Computed values

| Formula | Space group | System | Theory | Result |
|---|---|---|---|---|
| Ti2ZnN | P63/mmc | Au substituting for Ti, 1 in 16 | GGA-PBEsol | substitution energy 2.69 eV |
| In2Sb4O8BrCl | I4/mmm | - | GGA-PBEsol | mean electron mass 0.25 electron masses |